Q: What does RPBE ΔSCF on r²SCAN+rVV10 geometries give for an S atom (bonded to 2 C, and to Ta of the surface) of intact adsorbed thiophene on clean cubic TaN(100) in a distorted geometry (at a coverage of 0.65/nm²) (remark: its lab check passed, but had no case like this; the thin slab distorts; the surface is metastable, as it has a lower form; the slab is probably too thin, so it may be 0.4 eV off)?
A: The E_B(S 2p3/2) (E_F = 0, calibrated to one experimental line) is 163.40 eV.

Q: What does r²SCAN ΔSCF on r²SCAN+rVV10 geometries give for an S atom (bonded to 2 Si and Ti of the surface) of reacted SF4 (split into S (on Si and Ti), 3 × F (on Ti) and F (on Si and Ti)) on clean C54-TiSi2(001) slab (at a coverage of 0.64/nm²) (remark: its lab check passed, but had no case like this; the thin slab distorts; the surface is metastable, as it has a lower form; other products may be lower)?
A: The E_B(S 2p3/2) (E_F = 0, calibrated to one experimental line) is 162.14 eV.

Q: What does r²SCAN ΔSCF on r²SCAN+rVV10 geometries give for an S atom (bonded to 4 Ta of the surface) of reacted H2S (split into S (on Ta) and 2 × H (on Ta)) on pristine tantalum (110) substrate (at a coverage of 0.81/nm²) (remark: other products may be lower)?
A: The E_B(S 2p3/2) (E_F = 0, calibrated to one experimental line) is 161.45 eV.

Task: estimate the HSE06 ΔSCF on r²SCAN+rVV10 geometries result for an S atom (in F3S, which has no bond to the surface; bonded to 3 F) of reacted SF6 (split into F3S (with no bond to the surface) and 3 × F (on Ga)) on clean GaAs(110) (at a coverage of 0.74/nm²) (remark: its lab check passed, but had no case like this; other products may be lower; less sure, as electrons probably drifted into a level that the hole pulls down; a charge-transfer final state, so the main line may lie higher; functionals disagree widely).
Answer: E_B(S 2p3/2) (adsorbate-free surface E_vac = 0, calibrated to one experimental line) 175.29 eV

Q: What does HSE06 ΔSCF on r²SCAN+rVV10 geometries give for an S atom (bonded to H and C, and to Al of the surface; donating an H bond to O) of intact adsorbed EtSH on bare (1-102) surface of α-Al2O3 (at a coverage of 0.82/nm²) (remark: its lab check passed, but had no case like this; at best metastable, as a reacted form is lower)?
A: The E_B(S 2p3/2) (adsorbate-free surface E_vac = 0, calibrated to one experimental line) is 168.86 eV.

Q: What does r²SCAN ΔSCF on r²SCAN+rVV10 geometries give for an S atom (bonded to 2 O, and to Mo of the surface) of intact adsorbed SO2 on pristine molybdenum (110) substrate (at a coverage of 0.89/nm²) (remark: at best metastable, as a reacted form is lower)?
A: The E_B(S 2p3/2) (E_F = 0, calibrated to one experimental line) is 164.25 eV.

Task: estimate the PBEsol ΔSCF on HSE06 geometries result for an added S atom (bonded to 1 O at 1.64 Å and 2 Al at 2.35 to 2.45 Å; 5.6 Å into the amorphous Al2O3 from the interface) at an O vacancy with added S (charge +2; 5.6 Å into the amorphous Al2O3 from the interface) in a stack of amorphous Al2O3 on amorphous InGaZnO4 (remark: atoms' shifts narrowly missed their lab check; one small model of the interface; includes a wider rearrangement of the stack; a final state kept from drawing electrons into an empty level).
Answer: core-level S 2p3/2 binding energy (on a scale that puts the mean O 1s line of the amorphous Al2O3 at 531 eV, calibrated to one measured line of each element) 164.26 eV

Task: estimate the PBEsol ΔSCF on r²SCAN+rVV10 geometries result for a surface S atom (bonded to H, and to 2 O of the adsorbate; 0.9 Å above the adsorbate-free surface's top heavy atom) beside reacted O3 (split into HO2 (with H from the slab, on S) and HOS (with SH from the slab, on Zn)) on zinc-blende ZnS(110) with 1 H2S per top Zn (⅓ dissociated into SH and H) (at a coverage of 0.82/nm²) (remark: its lab check passed, but had no case like this; the surface is metastable, as it has a lower form; other products may be lower; less sure, as electrons probably drifted into a level that the hole pulls down).
Answer: E_B(S 2p3/2) (adsorbate-free surface E_vac = 0, calibrated to one experimental line) 171.93 eV and S 2p3/2 CLS relative to the substrate component 5.46 eV

Q: What does r²SCAN ΔSCF on r²SCAN+rVV10 geometries give for an S atom (bonded to 4 F, and to 2 Ru of the surface) of intact adsorbed SF4 on O-precovered Ru(0001) (0.25 ML, hcp sites, 2×2) (at a coverage of 0.99/nm²) (remark: its lab check passed, but had no case like this; at best metastable, as a reacted form is lower; a bond of the surface opens)?
A: The E_B(S 2p3/2) (E_F = 0, calibrated to one experimental line) is 166.71 eV.

Q: What does RPBE ΔSCF on r²SCAN+rVV10 geometries give for an S atom (in FS; bonded to F, and to 2 Ti of the surface) of reacted SF4 (split into FS (on Ti) and 3 × F (on Ti)) on clean TiN(100) (at a coverage of 0.86/nm²) (remark: its lab check passed, but had no case like this; other products may be lower)?
A: The E_B(S 2p3/2) (E_F = 0, calibrated to one experimental line) is 162.66 eV.

Task: estimate the HSE06 ΔSCF on r²SCAN+rVV10 geometries result for an S atom (bonded to H and C, and to Hf of the surface) of intact adsorbed EtSH on hydroxyl-covered m-HfO2(-111) with terminal OH at 2.3/nm², bridging OH at 2.3/nm² and H2O at 2.3/nm² (at a coverage of 0.76/nm²) (remark: its lab check passed, but had no case like this).
Answer: E_B(S 2p3/2) (adsorbate-free surface E_vac = 0, calibrated to one experimental line) 168.77 eV

Task: estimate the r²SCAN ΔSCF on r²SCAN+rVV10 geometries result for an S atom (bonded to H and C, and to Ga of the surface) of intact adsorbed EtSH on bare GaN(10-10) (coverage 1.01 per nm²) (remark: its lab check passed, but had no case like this; at best metastable, as a reacted form is lower).
Answer: E_B(S 2p3/2) (adsorbate-free surface E_vac = 0, calibrated to one experimental line) 169.43 eV